Within PBEsol on HSE06 geometries, vanadium at a substitutional site in Si (charge 0, spin 1/2, about D2d symmetry, nucleus: V with 4 Si at 2.45 to 2.46 Å, part of the defect and with the most spin) (remark: the ground state is unsure; not a gapped ground state in this method; sensitive to the k-mesh) is found to have a local spin population from Voronoi analysis of 1.485 electrons.
Within r2SCAN on r2SCAN+rVV10 geometries, one NH3 molecule in hydrogenated amorphous Si network (H$_{12}$Si$_{108}$) in which 10% of the atoms are H (at one cell's bottleneck, in a ring of 10 Si atoms, centred 1.32 Å from the nearest atom of the undisturbed glass, closest contact H to H 1.62 Å) (remark: not checked against measurements; a learned potential made the glass; for the intact gas, which may also react with the glass; a lower path may be missing) is found to have an activation energy of permeability (peak of the lowest-barrier path across the glass, gas-phase reference) of 3.60 eV and a bottleneck energy of the easiest diffusion path through the glass, relative to the most stable site of 4.60 eV.
Within ωB97X-D3(BJ), gaseous GeH2FCl⁻ (doublet, anion of: chlorofluorogermane) is found to have a germanium–hydrogen distance (centre to ligand) of 1.556 Å, a d(Ge–F) of 1.869 Å, a d(Ge–Cl) of 2.490 Å, an angle Cl-Ge-F of 164 °, an angle Cl-Ge-H of 93 ° and an angle F-Ge-H of 97 °.
Within ωB97X-D3(BJ), the TiI4 + SiH2Cl2 → Ti(SiHCl2)I3 + HI silylation transition state in the gas phase (singlet PES) is found to have an absolute value of the imaginary frequency of 456 1/cm, a r_Ti–H (extra reactant–reactant bond) of 2.22 Å, a MBO of the extra Ti–H bond between the two reactants of 0.13, a r_I–Si (extra reactant–reactant bond) of 3.12 Å, a MBO of the extra I–Si bond between the two reactants of 0.14 and a Hirshfeld charge of the first reactant fragment of 0.10 e.
The V$_\text{O}$–Ga$_\text{Zn}$ complex in InGaZnO$_4$ (P2/m) (with its cations ordered, on the O site with 3 In + 1 Zn neighbours at a mean 2.12 Å, net spin 1 μB at charge +2 and 0 μB at charge +1, in a metastable form at charge +1) was studied in HISS + one-dimensional multiphonon theory with HSE06 coupling (remark: one charge is never the lowest (negative U); the pair isn't bound at some charges; one vibration describes it poorly; near or past the s-wave limit, so it only shows fast capture; such values missed their lab check badly, and real capture can be far faster), where its direct multiphonon-emission cross section for conduction-band electron capture at 300 K, q = +2 equals 1.5e-11 cm².
Within transition-state theory on HSE06-D3(BJ)//r2SCAN+rVV10, the reaction SiH2Cl* → SiH2* + Cl* (decomposition of an adsorbed fragment; the group's Cl moves to a surface Si atom that is three or more bonds from its site, and its Si atom bonds to a surface Si atom that is two bonds from its site) at the two atoms of one dimer (Si-SiH2Cl and Si-Cl) on otherwise clean Si(001)-2×1 with one P atom in the nearest like top site not bonded to the site (2.36 nm² cell) (remark: r2SCAN+rVV10 missed its lab check on barriers; a state with two lone dangling bonds may have a lower, spin-polarized form) is found to have a log10(k/s⁻¹) from the start of the reaction path at 400 °C of 7.6, a log10(k/s⁻¹) from the start of the reaction path at 600 °C of 8.6, a log10(k/s⁻¹) from the start of the reaction path at 800 °C of 9.2 and a log10(k/s⁻¹) from the start of the reaction path at 1000 °C of 9.6.
an adlayer of CH2CHCH2 on Si-terminated MnP-type RhSi(011) (axes b < a < c) (1.58 nm² cell) was studied in RPBE//rev-vdW-DF2 (remark: not checked against measurements), where its average formation energy per adsorbate with respect to CH$_4$ and H$_2$ gases, 0.6 adsorbates/nm² equals 3.05 eV, its average formation energy per adsorbate with respect to CH$_4$ and H$_2$ gases, 1.9 adsorbates/nm² equals 3.27 eV, its average formation energy per adsorbate with respect to CH$_4$ and H$_2$ gases, 2.5 adsorbates/nm² equals 3.30 eV, its average formation energy per adsorbate with respect to CH$_4$ and H$_2$ gases, 3.8 adsorbates/nm² equals 3.47 eV, its average formation energy per adsorbate with respect to CH$_4$ and H$_2$ gases, 4.4 adsorbates/nm² equals 3.45 eV and its average formation energy per adsorbate with respect to CH$_4$ and H$_2$ gases, 5.1 adsorbates/nm² equals 3.49 eV.
Within r2SCAN+rVV10, SiMe3(NMe2) adsorbed on bare RuO2(110) (coverage 0.85 per nm², intact) (remark: this method missed its lab check; the slab's magnetism is unchecked; the slab's magnetism is probably much exaggerated; at best metastable, as a reacted form is lower in r2SCAN+rVV10) is found to have an adsorption energy, defined as E(adsorbate/surface) − E(surface) − E(free adsorbate) of -1.83 eV.
Zr on In's site in bixbyite In2O3 (Ia-3) (C2-symmetric In site, charge +1, no free-carrier scattering, 1e20 defects/cm³) was studied in r2SCAN + T-matrix and Boltzmann transport (remark: this method missed its lab check on dopants that give free carriers; the defect's scattering is probably a little low), where its LTC at 300 K with the defect modelled solely by changes in interatomic force constants equals 13.2 W/m-K.
Within GGA-PBEsol, randomly placed N vacancies in Mo$_2$N (I4$_1$/amd) (6.2 per 100 lattice sites, or 19% of the N sites) (remark: the perfect host distorts too; even the perfect host changes shape in PBEsol, so it may not keep this structure) is found to have an RMS atomic displacement from lattice sites of 0.08 Å and a largest principal strain against the perfect crystal at equal volume (in any cell, uncertain by up to 2 points) of 2.1 %.
Within r2SCAN on r2SCAN+rVV10 geometries, an unsupported (100) nanosheet comprising 6 cationic layers of orthorhombic Pca21-Hf$_{0.5}$Zr$_{0.5}$O$_2$ (polar axis c, Hf and Zr in alternate planes, 1×2 cell, bare, doped with 1 Si for Hf per 51 Å² cell, dopants in the second cation layer at the face with the lower vacuum level before doping) (remark: not checked against measurements; the doped film is only metastable) is found to have an energy of solution of silicon from α-cristobalite, releasing monoclinic HfO$_2$ of 0.331 eV per Si and a vacuum-level step of the doped film minus that of the undoped film (each as the originally higher-level face minus the other) of -0.07 eV.
Mo(CO)2 adsorbed on N-precovered Mo(110) with 10.7 N atoms per nm² (1.12 nm² surface supercell) was studied in rev-vdW-DF2 (remark: the surface itself rearranges; the layer has a lower arrangement that the search missed), where its shortest Mo(adsorbate)–Mo(surface) bond length equals 2.59 Å, its longest Mo–C bond in the adsorbed species equals 2.08 Å and its longest C–O bond in the adsorbed species equals 1.17 Å.